Bi<sub>2</sub>RuAlO<sub>6</sub> (R-3, rhombohedral)
functional: revTPSS
remark: doubtful: it includes the strain energy of another functional's geometry
E<sub>f</sub>: -1.53 eV per atom

AgCu<sub>2</sub>BiSe<sub>4</sub> (I-42m, tetragonal)
functional: SevenNet-l3i5 (machine-learned potential)
E<sub>f</sub>: -0.17 eV per atom

La<sub>2</sub>Co<sub>2</sub>ZnCd (P-3m1, trigonal)
functional: HSE06 hybrid DFT
remark: doubtful: it includes the strain energy of another functional's geometry
E<sub>f</sub>: 0.25 eV per atom

W<sub>2</sub>IrCo<sub>2</sub>Si<sub>4</sub> (P3m1, trigonal)
functional: SCAN
remark: doubtful: it includes the strain energy of another functional's geometry
E<sub>f</sub>: -0.25 eV per atom

Pb<sub>3</sub>Cd<sub>2</sub>Te<sub>5</sub> (R-3m, rhombohedral)
functional: DFT (PBEsol)
E<sub>f</sub>: -0.32 eV per atom

TiAgNiGa (F-43m, cubic)
functional: AM05
E<sub>f</sub>: -0.25 eV per atom

Ti<sub>3</sub>Pt<sub>2</sub>NiGe<sub>3</sub> (P3m1, trigonal)
functional: DFT (PBEsol)
E<sub>f</sub>: -0.83 eV per atom

Zn<sub>5</sub>CdSiO<sub>8</sub> (Immm, orthorhombic)
functional: DFT (PBEsol)
E<sub>f</sub>: -1.60 eV per atom